DFT results

[r2SCAN meta-GGA] Sr₄Pd₅Zn₃ [No. 187]: V/N = 23.9 Å³/atom
[r2SCAN+rVV10] Cs₃RhCl₆ [No. 12]: average partial charge on cesium by Bader partitioning = 0.87 e, average partial charge on rhodium by Bader partitioning = 1.04 e, average partial charge on chlorine by Bader partitioning = -0.61 e